Calculated properties

With MACE-MPA-0 (machine-learned potential), we obtain for MgCo6Sn6 (P6/mmm, no. 191) a formation energy per atom of -0.05 eV per atom.
With r²SCAN, we obtain for ordered ThAsSe0.5S0.5 (P21/m, no. 11) (at a pressure of 3 GPa) a lattice parameter a of 8.104 angstrom, a unit-cell parameter b of 4.048 angstrom, a lattice constant c of 8.347 angstrom, a density ρ of 8.794 g/cm^3, an average nearest-neighbour interatomic distance of 2.914 angstrom and an average of the 8 shortest interatomic distances from the As site of 2.955 angstrom.
With GGA-PBE, we obtain for Ni8Pb2Sb (P4/mmm, no. 123) a formation energy per atom of 0.10 eV per atom.
As measured, unstrained GeO2 (rutile, P42/mnm) has a band gap of 4.68 eV. Calculations on ideal β-cristobalite GeO2 (+2% biaxial strain parallel to (110), zero out-of-plane strain) with AM05 yield a calculated minimum direct band gap of 1.499 eV.
With EAM (force field), we obtain for Co3Fe (P4/mmm, no. 123) (remark: not the ground state) a V/N of 11.3 Å³ per atom.
Calculations on CaCdCo4O8 (F-43m, no. 216) ((001) plane strained biaxially by -1%) with PW91 yield a calculated energy gap of 0.68 eV.
Experiment gives Ga2O3 (C2/m) a formation enthalpy of -1089 kJ/mol, or -2.257 eV/atom (298.15 K). With BLYP, we obtain for Ga2O3 (R-3, no. 148) (remark: doubtful: it includes the strain energy of another functional's geometry) a formation energy per atom of -1.79 eV per atom.
With HSE06@PBE, we obtain for ordered In0.75Ga0.25Se (P3m1, no. 156) a calculated energy gap of 0.95 eV.
With GGA-PBEsol, we obtain for KAgO (P63/mmc, no. 194) a calculated energy gap of 0.00 eV.
With GGA-PBE, we obtain for Hf3Nb3CN5 (P3m1, no. 156) a calculated energy gap of 0.00 eV.
With GGA-PBEsol, we obtain for GeSi2 (I-4m2, no. 119) a bulk modulus K of 86 GPa.
Calculations on C5SnN8 (I-4, no. 82) with MACE-MPA-0 (machine-learned potential) yield a V/N of 9.8 Å³ per atom.
With HSE06@PBE, we obtain for Hf3SiO8 (Immm) (+1.6% uniaxial strain along [010], other dimensions held) a calculated energy gap of 4.63 eV.
Calculations on BiSbTe2 (P3m1, no. 156) (uniaxial [1-100] strain of +2.4%) with PBE+D3(BJ) yield a V/N of 33.2 Å³ per atom.
Calculations on Si6Ge5Sn (P3m1) (-2% uniaxial strain along [0001]) with GGA-PBEsol yield a lattice parameter a of 3.987 angstrom, a lattice constant c of 19.16 angstrom, a density ρ of 4.093 g/cm^3, an average nearest-neighbour interatomic distance of 2.394 angstrom, a d_min(Ge–first shell) of 2.378 angstrom and a longest Ge bond length in the first coordination shell of 2.530 angstrom.
Calculations on ordered In0.2Ga0.4Al0.4P (Cm, no. 8) with PET-MAD-S 1.6+D3(BJ) (machine-learned potential) yield a formation energy per atom of -0.56 eV per atom.
With LAK, we obtain for MnRh (Pm-3m) a net magnetization of 2.14 μB/atom.
Calculations on MnTi2ZrO6 (R3, no. 146) with GGA-PBEsol (remark: doubtful) yield an electronic density of states near the Fermi level (within about 0.2 eV) of 0.273 states/eV per atom, a DOS spin polarization near E_F of -84.97 % and a maximum atom-resolved spin moment of 4.077 μB.
With GGA-PBEsol, we obtain for ordered PbS0.5Te0.5 (C2, no. 5) a V/N of 29.5 Å³ per atom.
With rev-vdW-DF2, we obtain for SnGe2Sb2S6 (R3m, no. 160) (remark: doubtful: the average over energy may be far from the value at the Fermi level itself, and can even change the other way) an electronic density of states near the Fermi level (within about 0.4 eV) of 0.193 states/eV per atom.
Calculations on Ga4As3Bi (Pmm2, no. 25) ((001) plane strained biaxially by -1.5%) with GFN1-xTB (tight binding) yield a ΔE vs. the undeformed cell of 2.746 meV atom⁻¹ and a mean biaxial stress (tension positive) of -1.083 GPa.
Calculations on Sn4SSeTe2 (Pm) (on the lattice of Cd4SSeTe2) with rev-vdW-DF2 yield an average nearest-neighbour interatomic distance of 2.813 angstrom and an average distance from the Sn site to its first coordination shell of 2.940 angstrom.
Calculations on Pb2ZrTiO6 (Imm2) with HSE06 yield a calculated energy gap of 3.85 eV.
With MACE-MPA-0 (machine-learned potential), we obtain for LaRh2InPb (I4mm) a formation energy per atom of -0.42 eV per atom.